When ordered Na$_2$Si$_{0.5}$Ge$_{0.5}$O$_3$ (space group Cm) is calculated with HSE06, the calculated largest energy gap near the Fermi level is 5.330 eV and the calculated electronic gap between occupied and empty levels is 5.330 eV.
When Au-site Pd in AuSrSi$_3$ (space group I4mm) (+0.75% biaxial strain in the (001) plane (indexed on the ordered cell), 1 in 9) is calculated with PBEsol, the electronic density of states near the Fermi level (within about 0.4 eV) is 0.273 states/eV per atom.
When Cd$_6$S$_3$TeSe$_2$ (space group P31m) is calculated with PET-OMat-S (machine-learned potential), the Voigt–Reuss–Hill shear modulus is 15.15 GPa, the E$_{VRH}$ is 40.94 GPa, the highest Gamma-point phonon wavenumber of the calculated cell is 246.6 cm-1, the Cd$_2$SSe–Cd$_2$STe mixing energy (P3m1 endmembers as reference) is -0.408 meV/atom, the Poisson's ratio (Hill) is 0.352 and the isotropic aggregate V$_P$ is 3.622 km s⁻¹.
We ran PET-MAD-S 1.6 (machine-learned potential) on neutral S on the Ge site (next to 2 S and 1 Te) in ordered GeS$_{0.5}$Te$_{0.5}$ (space group Cm) (relative to the pure elements, supercell of 36 atoms) and found that its energy of formation is 0.65 eV.
When a sheet of Al$_4$PN$_3$ is calculated with LDA, the ionisation energy is 5.01 eV.
When the (010) surface of Rh2Sn (space group Pnma) (6.3 Å film) is calculated with revPBE (remark: doubtful: it includes the strain energy of another functional's geometry), the surface energy σ is 1.33 J m⁻².
When ordered AlP$_{0.5}$As$_{0.5}$ (100) (space group Pmn2$_1$) (t$_{film}$ = 9.9 Å) is calculated with LDA, the calculated energy band gap is 0.81 eV.
When fcc Ag (111) (t$_{film}$ = 7.0 Å) is calculated with r2SCAN+SOC, the electronic density of states near the Fermi level (within about 0.2 eV) is 0.286 states/eV per atom.
When BAlN$_2$ (100) (space group Pmn2$_1$) (t$_{film}$ = 7.1 Å) is calculated with PBEsol, the surface energy σ is 1.09 J m⁻².
When Lu$_4$SO$_5$ (space group C2) is calculated with r2SCAN, the highest Gamma-point phonon wavenumber of the calculated cell is 602.2 cm-1 and the Lu$_2$S$_3$–Lu$_2$O$_3$ mixing energy (R-3c endmembers as reference) is 84.41 meV/atom.
When CrHf$_3$N$_4$ (space group P4/mmm) is calculated with PBEsol, the volume per atom is 10.8 A^3/atom.
We ran TPSS on Nb-site Y in NbSi$_2$C$_3$ (space group P3m1) (doped with 25% yttrium) and found that its electronic density of states near the Fermi level (within about 0.4 eV) is 0.261 states/eV per atom.
When TiTa$_2$Ge$_2$Si$_4$ (001) (space group C222) (t$_{film}$ = 13.4 Å) is calculated with PBE, the calculated energy band gap is 0.00 eV.
We ran vdW-DF-C09 on rock-salt TaC (110) (space group Fm-3m) (t$_{film}$ = 6.3 Å) (remark: doubtful: it includes the strain energy of another functional's geometry) and found that its surface energy σ is 3.96 J m⁻². In the lab, TaC (phase not stated) shows a mean surface energy of 1.29 J/m² (1373 K).
When Hf-site Nb in anatase HfO$_2$ (1/10 substitution) is calculated with PBEsol, the net spin magnetisation per cell is 1 μB and the largest local magnetic moment (spin contribution) is 0.435 μB.
When Te-site I in WSTe (space group P-6m2) (1/8 substitution) is calculated with PBE+D3(BJ) (remark: doubtful), the net spin magnetisation per cell is 0.255 μB and the largest local magnetic moment (spin contribution) is 0.056 μB.